Computed values

Task: estimate the PET-MAD-S 1.6 (machine-learned potential) result for CuLiP6Si4 (space group Cm).
Answer: ΔEf -0.32 eV atom⁻¹

Task: estimate the PBEsol result for ordered K0.5Na0.5TaO3 (space group Fm-3m).
Answer: ΔEf -2.73 eV atom⁻¹